First-principles data

Crystal & Case & Method & Remark & Result \\
\hline
rearranged form of bare monoclinic HfO2(001), then modified (O replaced by S: 2.8 per nm²) & recoil ejection of HfS from the surface, kick along the outward normal to the group HfS as a whole with ligands that it shared with its neighbours, which has 4 Hf-O, 1 Hf-S and 1 S-Hf bonds to the surface and whose Hf lies 1.16 Å below the highest atom, 1.06 nm² cell at 0 K & PBEsol on r2SCAN geometries & not checked against measurements & frozen-atom removal energy (to take neutral HfS far away with every atom frozen) 19.01 eV \\
H/Si(110) (initially one H atop each surface Si) with 0.8 × 10¹⁴ cm⁻² of added HCl & recoil ejection of H from the surface, outermost H atom with 1 H-Si bond to the surface, recoil along the outward surface normal, 1.25 nm² cell, 0 K & HSE06 on r2SCAN geometries & the same calculation in r2SCAN missed its lab check on differences between elements' cohesive energies & frozen-atom removal energy (to take neutral H far away with every atom frozen) 3.63 eV \\